Calculated properties

Calculations on Ba4Hf3ZrS12 in P-1 with GGA-PBEsol yield a mh* (harmonic average over directions) of 0.337 m_0 and a formation energy referenced to the Pnma phases of BaZrS3 and BaHfS3 of -0.062 meV atom⁻¹.
With rev-vdW-DF2, we obtain for a sheet of ScSb3Se2Te4 in Pm (1 layer) a mh* (harmonic average over directions) of 0.863 m_0.
With GGA-PBEsol, we obtain for Mg4AsCl5 in #189 (remark: doubtful) a mh* (harmonic average over directions) of 3.500 m_0.
With revPBE+D3(BJ), we obtain for a sheet of InGaS2 in R3m (2 layers) a mh* (harmonic average over directions) of 3.704 m_0.
With PBE+D3(BJ), we obtain for a sheet of Sb4S3Te3 in Cm (2 layers) a mh* (harmonic average over directions) of 0.459 m_0.
Calculations on a two-dimensional crystal of SnPtS4 with GLLB-SC yield a mh* (harmonic average over directions) of 0.509 m_0.
With GGA-PBEsol, we obtain for Na2TaNbO6 in #146 (remark: doubtful) a mh* (harmonic average over directions) of 4.233 m_0.
Calculations on MgCdCl2Br2 in #8 with PBE+D3(BJ) yield a mh* (harmonic average over directions) of 1.134 m_0.
Calculations on Ga2AlAs2Sb in #44 with GGA-PBE (remark: doubtful: the gap is so narrow that the bands may be inverted) yield a mh* (harmonic average over directions) of 0.060 m_0.
With r²SCAN+rVV10, we obtain for MgGe5O6 in #25 a mh* (harmonic average over directions) of 0.914 m_0.
With PBE+D3, we obtain for a two-dimensional crystal of BiSbI6 in #146 (1 monolayer) a mh* (harmonic average over directions) of 1.620 m_0.
With r²SCAN+rVV10, we obtain for a sheet of r-BN in R3m (4 layers) a mh* (harmonic average over directions) of 1.137 m_0.
Calculations on a two-dimensional crystal of Hf3SSe5 in #146 (N = 2 layers) with optB88-vdW yield a mh* (harmonic average over directions) of 0.208 m_0.
With TPSS, we obtain for Sc2AlIn3N6 in P2/m (remark: doubtful) a mh* (harmonic average over directions) of 0.660 m_0.
Calculations on Ge5SiP6 in #8 with DFT-LDA (remark: doubtful: the gap is so narrow that the bands may be inverted) yield a mh* (harmonic average over directions) of 0.250 m_0.
Calculations on WTeO6 in P21 with GGA-PBEsol (remark: doubtful) yield a mh* (harmonic average over directions) of 1.441 m_0.